Mg₅ZnS₂Se₂Te₂ (P1) / r2SCANh / computed minimum vertical band gap 2.894 eV
AgH₄WNS₄ (I4̄) / DD-PBE0+SOC / computed minimum vertical band gap 3.132 eV
Sc2AlN3 (C2/c) / GW (G₀W₀@HSE06) / computed minimum vertical band gap 2.990 eV
magnesium cadmium selenide MgCdSe₂ (P4̄m2), ε_biax = -0.75% in the (100) plane / TASK / computed minimum vertical band gap 2.983 eV
Ag2HgSiSe4 (Pmn21), on the lattice of Ag2HgSiS4 / LDA / computed minimum vertical band gap 0.481 eV
chalcopyrite CuBSe₂ (I4̄2d), -1.5% uniaxial strain parallel to [110] / HSE06 / computed minimum vertical band gap 2.483 eV
intermetallic Sr₂Sn (Fm3̄m), under 8 GPa pressure / GLLB-SC / computed minimum vertical band gap 0.792 eV
MgBe₄S₂Se₃ (R3m) / DD-r2SCANH / computed minimum vertical band gap 5.314 eV
Cd3HgS2Se2 (R3m) / r2SCANh / computed minimum vertical band gap 1.149 eV
magnesium mercury zinc selenide MgHgZn₂Se₄ (R3m), using the MgHgZn₂S₄ cell parameters / r2SCAN0+SOC / computed minimum vertical band gap 2.481 eV
MgCu2SiTe3Se (Cm) / LDA / computed minimum vertical band gap 0.624 eV
sodium magnesium aluminum sulfide NaMg₂AlS₄ (I4̄2m), ε_biax = -2.4% in the (100) plane / r2SCAN / computed minimum vertical band gap 4.173 eV
cobalt diarsenide (P2₁/c) / B1WC (remark: doubtful) / computed minimum vertical band gap 0.893 eV [observed: band gap 0.35 eV (thermal gap, approximate)]
SrSbNO₂ (Ima2) / HSE06 / computed minimum vertical band gap 1.556 eV
copper zinc hafnium sulfide Cu₂ZnHfS₄ (I4̄2m), ε_biax = +1.6% in the (001) plane / PBEsol+U / computed minimum vertical band gap 1.541 eV
Na₂AgAsO₄ (I4̄) / DSH / computed minimum vertical band gap 5.379 eV
Bi₄As₂TeSe₃ (Cm) / HISS / computed minimum vertical band gap 0.622 eV / harmonic mean of the directional hole effective masses 0.468 m_0
yttrium copper sulfide YCuS₂ (P3m1) / HSE06 / computed minimum vertical band gap 3.154 eV
gold bismuth sulfide AuBiS₂ (R3̄m) / WC / computed minimum vertical band gap 1.480 eV
tetragonal zircon BVO / DD-r2SCANH / computed minimum vertical band gap 4.230 eV
lithium mercury bromide LiHgBr₃ (C2/m) / rVV10 / computed minimum vertical band gap 1.483 eV
CsK₂ScP₂O₈ (P3̄m1), -1.2% uniaxial strain parallel to [112̄0] / HSE06 / computed minimum vertical band gap 6.380 eV / E_strain 0.862 meV per atom / uniaxial stress σ (positive in tension) -1.525 GPa
yttrium scandium aluminum nitride YScAl₂N₄ (P4mm) / LC-ωPBE / computed minimum vertical band gap 6.121 eV
Al₄PAs₂Sb (I4̄), using the Ga₄PAs₂Sb cell parameters / HSE06 / computed minimum vertical band gap 1.742 eV